1. GaInB<sub>2</sub>N<sub>4</sub> (Cm): SevenNet-0 (machine-learned potential) (remark: without LO-TO splitting) highest-frequency Γ mode without LO–TO splitting 868 1/cm
2. HfGeN<sub>2</sub> (P4/mmm): SevenNet-0 (machine-learned potential) (remark: without LO-TO splitting) highest-frequency Γ mode without LO–TO splitting 316 1/cm
3. cubic LaAlO3 (Pm-3m), +2% biaxial strain in the (111) plane: PBEsol (remark: without LO-TO splitting) highest-frequency Γ mode without LO–TO splitting 640 1/cm
4. SbGa<sub>3</sub>Al<sub>2</sub>N<sub>6</sub> (P3m1): PET-OMAD-S (machine-learned potential) (remark: without LO-TO splitting) highest-frequency Γ mode without LO–TO splitting 741 1/cm